{"compound": "ScIn3O6", "space_group": "Pmn2_1", "method": "HSE06", "remark": "doubtful: it includes the strain energy of another functional's geometry", "ΔH_mix relative to Sc2O3 (Pnma) and In2O3 (Pnma) [meV/atom]": -0.255}